{"formula": "In-Ga-Zn oxide (amorphous, 1:3:2 metal atomic ratio)", "case": "Ga atom (bonded to 4 O; to 5 O without the defect; 3.94 Å from the defect) at interstitial H (charge -1; as a hydroxyl; nearest metals Ga at 2.3 Å, Zn at 2.5 Å, Ga at 2.8 Å, Zn at 2.8 Å and Ga at 2.9 Å)", "xc": "HSE06 on r2SCAN geometries", "remark": "such values missed their lab check; a learned potential made the glass; metals trap two of the electrons, and in HSE06 such forms are almost never as stable as charge +1", "C_Q (e²qQ/h) of ⁷¹Ga [MHz]": -28.1}